First-principles data

With PET-OMat-S (machine-learned potential), we obtain for Pd3Tl2Se4 (Fmmm) an enthalpy of formation of -0.39 eV atom⁻¹.

Calculations on SnAgMg (F-43m) with MS-B86bl (remark: doubtful: it includes the strain energy of another functional's geometry) yield an enthalpy of formation of -0.23 eV atom⁻¹.

With vdW-DF-cx, we obtain for BiSbTe3 (Pmn21) (remark: doubtful: it includes the strain energy of another functional's geometry) an enthalpy of formation of -0.12 eV atom⁻¹.

Calculations on AuLiS2 (C2/m) with MS1 yield an enthalpy of formation of -0.56 eV atom⁻¹.

Calculations on BiLa3O3 (C2/m) with TM (remark: doubtful: it includes the strain energy of another functional's geometry) yield an enthalpy of formation of -2.85 eV atom⁻¹.

Calculations on CsRb3Li2Sb2 (Pm) with DFT-PBEsol yield an enthalpy of formation of -0.46 eV atom⁻¹.

Calculations on a sheet of NbS2 (P-6m2) (1 layer) with vdW-DF-C09 yield an enthalpy of formation of -1.25 eV atom⁻¹.

Calculations on Lu4YLaN6 (C2) with PET-MAD-S 1.6 (machine-learned potential) yield an enthalpy of formation of -1.97 eV atom⁻¹.

Calculations on Sb6S4Se2Te3 (Cm) with r2SCAN+D3(BJ) yield an enthalpy of formation of -0.25 eV atom⁻¹.

Calculations on Al2Ga2Ca (P4/nmm) with PET-OMat-S (machine-learned potential) yield an enthalpy of formation of -0.31 eV atom⁻¹.

With TM, we obtain for an atomically thin sheet of TaZrHfS6 (P312) (1 ML) (remark: doubtful: it includes the strain energy of another functional's geometry) an enthalpy of formation of -1.41 eV atom⁻¹.

With AM05, we obtain for La2AsSe (C2/c) (remark: doubtful: it includes the strain energy of another functional's geometry) an enthalpy of formation of -1.84 eV atom⁻¹.